Computed values

LuInV2O8 (I-4m2) by B3LYP+SOC (remark: doubtful: the cell and its end members may not have kept one structure) -> excess enthalpy over a mechanical mixture of I41/amd LuVO4 and I41/amd InVO4 8.414 meV/atom